| Compound | Space group | System | Method | Remark | Result |
|---|---|---|---|---|---|
| Au₄GeLa₂Si₃(001) slab | P4̄m2 | terminated by a half-occupied layer of Au, with Si beneath | r2SCAN meta-GGA | - | E_vac − E_F 4.6 eV |
| BaCuFTe(100) slab | P4/nmm | BaCuFTe-terminated, with BaCuFTe beneath, from the bulk band edges | r2SCAN meta-GGA | - | ionization potential (IP) 3.3 eV |
| Te₂Y(100) slab | P4/nmm | terminated by a half-occupied layer of Te2Y, with Te2Y beneath | r2SCAN+rVV10 | - | E_vac − E_F 4.4 eV |
| AgF₅Si(010) slab | C2/c | terminated by 2 F, with Ag beneath, from the bulk band edges | r2SCAN meta-GGA | - | ionization potential (IP) 7.3 eV |
| Cu₂ZnGe₀.₈₇₅Sn₀.₁₂₅S₄ | I4̄2m | disordered solid solution | r2SCAN meta-GGA | - | mean atomic volume 19 Å3/atom |
| Zr3Zn | Pm-3n | (100) surface, ending in Zr over Zr2Zn | r2SCAN meta-GGA | - | E_vac − E_F 3.2 eV |
| CdPSbSn(111̄) slab | Cc | terminated by a half-occupied layer of Sb, with Cd beneath, from the bulk band edges | r2SCAN+rVV10 | - | ionization potential (IP) 4.9 eV |
| zircon-type hafnium silicate | - | phosphorus–phosphorus defect pair (P_Si–P_Si) | r2SCAN meta-GGA | some electrons of P_Si–P_Si(-4) may be the host's own; P_Si–P_Si(-4) may not be converged; some electrons of P_Si–P_Si(-6) may be the host's own; P_Si–P_Si(-6) may not be converged; the host may rearrange around P_Si–P_Si(-6) | transition level ε(-6/-4) measured from the VBM 5.91 eV |
| 2H-tungsten disulfide | P6₃/mmc | hydrogen–tantalum defect pair (Hᵢ–Ta_W) | HSE06 hybrid DFT | - | net spin moment at charge 0 0 μB |
| 3C-silicon carbide | - | vacancy–phosphorus defect pair (V_Si–P_Si) | HSE06 hybrid DFT | P_Si–v_Si(+1) can rearrange into a lower defect; P_Si–v_Si can rearrange into a lower defect; v_Si(+1) can rearrange into a lower defect; v_Si can rearrange into a lower defect | E_bind (positive = bound) for Fermi level at the valence band maximum 0.02 eV |
| Hf₁.₅Ti₁.₅Ni₂₀B₆ | Fm3̄m | disordered solid solution | r2SCAN meta-GGA | - | mean atomic volume 10 Å3/atom |
| silver manganese phosphate (AgMnPO₄) | P1̄ | (001)-oriented surface, O-terminated, with P beneath, from the bulk band edges | HSE06 hybrid DFT | - | ionization potential (IP) 7.3 eV |
| CuGaSeTe(110) slab | Cc | Te-terminated, with Ga beneath, from the bulk band edges | HSE06 hybrid DFT | - | ionization potential (IP) 5.3 eV |
| Al₃C₅Zr₃ | P6₃/mmc | isolated S solute atom | r2SCAN meta-GGA | it replaces C; with a chemical potential of -0.48 eV for the replaced atom | solution energy relative to the elemental solute -1.13 eV |
| neodymium oxyhydride (NdHO) | P4/nmm | (100)-oriented surface, HO-terminated, with 2 Nd beneath, from the bulk band edges | HSE06 hybrid DFT | 4f levels left out | conduction band minimum below the vacuum level 1.7 eV |
| Bi₂Br₇Cs(001) slab | P1̄ | Br-terminated, with Br and Bi beneath | r2SCAN+rVV10 | - | outward relaxation of surface Br atoms relative to the slab center -0.14 Å |
| As₄HgIn₄Se | R3m | indium vacancy (V_In), site 3a at 0 0 0.6 | HSE06 hybrid DFT | - | transition level ε(0/+1) measured from the VBM 0.30 eV; transition level ε(0/+1) measured down from the CBM 0.00 eV |
| K₂Co(HPO₃)₂·2H₂O(100) slab | C2/m | H-terminated, with K beneath, from the bulk band edges | HSE06 hybrid DFT | - | conduction band minimum below the vacuum level 0.4 eV |
| rutile tin dioxide | - | Auᵢ migration, charge state +3 | r2SCAN meta-GGA | - | migration energy barrier along the [0 0 1] direction 0.85 eV; upper bound for the barrier height of long-range 3-D migration 1.38 eV |
| manganese distannide (MnSn₂) | I4/mcm | neutral manganese vacancy (V_Mn), Mn-rich | r2SCAN meta-GGA | - | formation energy before relaxation 0.86 eV; change in total magnetic moment 4 μB |
| α-tin monosulfide | - | antimony substitutional on tin (Sb_Sn), in the growth that favours it most | r2SCAN+rVV10 with HSE06 band edges | further charges may be stable | E_f(q = +1, E_F = E_VBM) -0.23 eV; E_f(q = 0, E_F = E_VBM) 0.94 eV; E_f(q = -1, E_F = E_VBM) 2.15 eV |
| Ba₂F₁₀Mg₃ | C2/m | magnesium self-interstitial (Mgᵢ) | r2SCAN with HSE06 band edges | further charges may be stable | E_ZPL (hole capture, initial charge +1) 8.33 eV; Franck–Condon relaxation energy on hole trapping by the +1 charge state 2.02 eV; mean phonon energy E_ph for capture of a hole by the +1 charge state 38 meV; lower-bound estimate of the Huang–Rhys parameter S for hole trapping in charge state +1 52.7; classical activation energy for non-radiative capture of a hole by the defect with charge +1 4.93 eV; luminescence peak if a centre of charge +1 captures a hole radiatively 6.31 eV |
| TlAgTe | Pnma | Ag vacancy | HSE06 hybrid DFT | - | transition level ε(-1/0) measured from the VBM 0.00 eV; transition level ε(-1/0) measured down from the CBM 1.08 eV |
| Br₁₀Pr₆Ru(011) slab | P1̄ | Br-terminated, with Br (out of PrBr), Br, Pr, Pr (out of PrBr) and PrBr beneath | r2SCAN+rVV10 | - | γ_surf 0.2 J m-2 |
| GaₓAl₁₋ₓAs (x = 0.891) | F4̄3m | disordered solid solution | HSE06 hybrid DFT | - | theoretical band-gap energy (incl. SOC) 1.40 eV; theoretical band gap bowing parameter 0.18 eV |
| beta-Si3N4 | P63/m | Al on Si's site next to interstitial O | PBE0 | the host may rearrange around Al_Si–O_i(-3); the host may rearrange around O_i(-2) | E_bind (positive = bound) for Al_Si[-1] + Oᵢ[-2] ⇌ (Al_Si-Oᵢ)[-3] -0.62 eV |
| wittichenite (BiCu₃S₃) | - | copper self-interstitial (Cuᵢ), in the growth that favours it most | r2SCAN with HSE06 band edges | - | defect formation enthalpy with the Fermi energy at midgap 0.77 eV |
| F₆SnZr | P2/c | sulfur substitutional on fluorine (S_F), site 4g at 0.24 0.31 0.42 | HSE06 hybrid DFT | further charges may be stable | transition level ε(+1/+3) measured from the VBM 1.44 eV; transition level ε(+1/+3) measured down from the CBM 3.58 eV; transition level ε(0/+1) measured from the VBM 1.78 eV; transition level ε(0/+1) measured down from the CBM 3.25 eV; transition level ε(-1/0) measured from the VBM 1.92 eV; transition level ε(-1/0) measured down from the CBM 3.11 eV |
| Bi₃InMo₂O₁₂ | C2/c | nitrogen substitutional on oxygen (N_O), site 8f at 0.09 0.48 0.09 | r2SCAN with HSE06 band edges | - | ZPL energy for electron capture by the 0 charge state 2.84 eV; lattice relaxation energy for electron capture by the 0 charge state 0.74 eV; average phonon energy for electron capture in charge state 0 48 meV; lower bound on the Huang–Rhys factor S for electron capture in charge state 0 15.3; classical electron capture barrier for charge state 0 1.48 eV; peak emission energy E_em for electron capture at charge 0 (if radiative) 2.10 eV |
| ordered In₀.₅Al₀.₅Sb | R3m | magnesium substitutional on indium (Mg_In) | r2SCAN+rVV10 with HSE06 band edges | - | transition level ε(-1/0) measured from the VBM 0.03 eV; transition level ε(-1/0) measured down from the CBM 1.13 eV |
| GdMoO₄(100) slab | I4₁/amd | O-terminated, with GdMoO₂ beneath | r2SCAN+U | - | sphere-integrated magnetisation of the outermost gadolinium atoms 6.85 μB; sphere-integrated magnetisation of the outermost molybdenum atoms 0.40 μB |
| BaSb2O6 | P-31m | (0001) surface, ending in half a plane of Ba over 3 O | r2SCAN meta-GGA | - | γ_surf 0.8 J m-2 |